DFT results

Within hybrid DFT (HSE06), rhombohedral Ti3MoSe6 (R-3) (remark: doubtful) is found to have a maximum atom-resolved spin moment of 2.015 μB. Within DFT (r2SCAN), CsYMnCl6 (P-31m) is found to have a maximum atom-resolved spin moment of 4.526 μB and an energy difference ΔE with respect to the P312 ordered configuration of 76.42 meV atom⁻¹.